When the (0001) facet of alpha-quartz germanium(IV) oxide in P3221 (5.8 Å film) is calculated with rev-vdW-DF2, the CBM depth below vacuum is 6.4 eV.
We ran GGA-PBE on the (11-20) facet of rhombohedral TaGaC2 in R3m (3.4 Å film) and found that its CBM depth below vacuum is 3.4 eV.